First-principles data

cubic Al1 Co1 Ni1 Ta1 [F4̄3m, No. 216]
functional: EAM (force field)
bulk modulus B: 132 GPa